{"formula": "Pd2Te3", "sg": "#166", "xc": "r2SCAN", "formation energy [eV per atom]": -0.3}
{"formula": "Sr3Au4Ge4", "sg": "#71", "xc": "r2SCAN", "formation energy [eV per atom]": -0.6}
{"formula": "Ca7GaRu16O48", "sg": "P-31m", "xc": "r2SCAN", "formation energy [eV per atom]": -1.6}
{"formula": "Ru5ZnSn4", "sg": "#123", "xc": "r2SCAN", "formation energy [eV per atom]": -0.1}
{"formula": "TaMoTe4", "sg": "#31", "xc": "r2SCAN", "formation energy [eV per atom]": -0.4}
{"formula": "2H-TaTe2", "xc": "r2SCAN+rVV10", "formation energy [eV per atom]": -0.4}
{"formula": "UTc2Ni", "sg": "I4/mmm", "case": "no spin", "xc": "r2SCAN", "formation energy [eV per atom]": 0.1}
{"formula": "CaNiGe", "sg": "#129", "xc": "revTPSS", "formation energy [eV per atom]": -0.6}
{"formula": "MgB7", "sg": "#74", "xc": "HSE06", "formation energy [eV per atom]": -0.1}
{"formula": "CaNiGe2", "sg": "#63", "xc": "r2SCAN", "formation energy [eV per atom]": -0.6}
{"formula": "BaSb2P", "sg": "#12", "xc": "r2SCAN+rVV10", "formation energy [eV per atom]": -0.6}
{"formula": "CuNb2CS2", "sg": "#156", "xc": "PBEsol", "formation energy [eV per atom]": -0.8}
{"formula": "Ag16Cd7SnSi8S32", "sg": "#8", "xc": "HSEsol", "formation energy [eV per atom]": -0.6}
{"formula": "ordered Hg0.25Zn0.75S", "sg": "#215", "xc": "r2SCAN+rVV10", "formation energy [eV per atom]": -0.8}
{"formula": "AgMgGaTe3", "sg": "C2221", "xc": "r2SCAN+rVV10", "formation energy [eV per atom]": -0.5}
{"formula": "InCl3", "sg": "#12", "experiment": "formation enthalpy -128.5 kcal/mol (298 K)", "xc": "r2SCAN", "formation energy [eV per atom]": -1.4}
{"formula": "Ba16Cu15AuO24", "sg": "Cm", "xc": "r2SCANh", "formation energy [eV per atom]": -1.8}
{"formula": "MgHgF4", "sg": "Cmc21", "xc": "r2SCAN+rVV10", "formation energy [eV per atom]": -2.7}
{"formula": "SmTi2Ir2", "sg": "#139", "xc": "r2SCAN", "formation energy [eV per atom]": -0.9}
{"formula": "KSb2Se4", "sg": "#2", "xc": "r2SCAN+rVV10", "formation energy [eV per atom]": -0.6}
{"formula": "ordered HgTe0.5S0.5", "sg": "#156", "xc": "r2SCAN+rVV10", "formation energy [eV per atom]": -0.1}
{"formula": "Zn15IrO12S4", "sg": "Cm", "xc": "r2SCAN", "formation energy [eV per atom]": -1.3}
{"formula": "Hf4Mn2In5", "sg": "#55", "xc": "r2SCAN", "formation energy [eV per atom]": -0.2}
{"formula": "Ag2SnSe2S", "sg": "#36", "xc": "HSE06+D3", "formation energy [eV per atom]": -0.3}
{"formula": "CuZn2GaS4", "sg": "I-4", "xc": "r2SCAN", "formation energy [eV per atom]": -0.8}
{"formula": "Sr6Co5O15", "sg": "#155", "xc": "r2SCAN", "formation energy [eV per atom]": -2.2}
{"formula": "PmAg3Te3", "sg": "R-3", "xc": "r2SCAN+rVV10", "formation energy [eV per atom]": -0.7}
{"formula": "mariinskite (BeCr2O4)", "xc": "r2SCAN", "formation energy [eV per atom]": -2.6}
{"formula": "Ag2HgGeS4", "sg": "#7", "xc": "HSE06", "formation energy [eV per atom]": -0.3}
{"formula": "Ti5Sn3", "sg": "#193", "xc": "r2SCAN+rVV10", "formation energy [eV per atom]": -0.4}
{"formula": "FeCd15Sn16As24P8", "sg": "#1", "xc": "r2SCAN+rVV10", "formation energy [eV per atom]": -0.2}
{"formula": "Ca3Bi2O", "sg": "#55", "xc": "r2SCAN", "formation energy [eV per atom]": -1.6}